Simulation summary

Crystal, System, Method, Remark, Reactant adsorption energy (negative if bound) [eV], Energy of reaction (infinitely separated reactants to product) [eV], Reaction energy at the most favourable site found (product relative to separated reactants) [eV]
amorphous SiO2 with 4.1 OH per nm², "etch step (*O)3SiF + CH2F2(g) → (*O)2SiF2 + *OCH2F (CH2F2 breaking the Si-O back bond), at the Si that starts bonded to F at 1.58, O at 1.60, O at 1.61 and O at 1.63 Å, whose 1.63 Å bond breaks, 1.45 nm² cell", r2SCAN+rVV10, "not checked against measurements; one patch of a glass that a learned potential made; one site of one small amorphous model; the reference surface relaxed to a lower form; the surface is metastable, as it has a lower form", -0.42, -1.37, -1.52